We ran r2SCAN+rVV10 on the reaction Si3H8(g) → Si3H7* + H* (dissociative adsorption) at the two atoms of one dimer (bare Si and bare Si) on clean Si(001)-2×1 (2.36 nm² cell) and found that its R(Si-Si) in the transition-state geometry, new bond is 2.98 angstrom, its d(H–Si) at the TS (bond formed) is 1.63 angstrom, its transition-state interatomic distance of the Si–H bond broken in the reaction is 1.68 angstrom and its lower bound on the imaginary mode frequency at the first-order saddle point is 118 cm^-1.